First-principles data

a (10-10)-oriented GdPdIn surface (P-62m) (6.6-Å-thick slab) was studied in r2SCAN, where its surface energy equals 1.32 J/m2.